Computed values

compound & space group & system & method & distance from Cd to its farthest first-shell neighbor [Å] & lattice strain Δd/d_0 of the (010) planes [%] \\
\hline
CsYCdSe3 & Cmcm & +1% biaxial strain in the (010) plane & GGA-PBE & 2.705 & -0.596 \\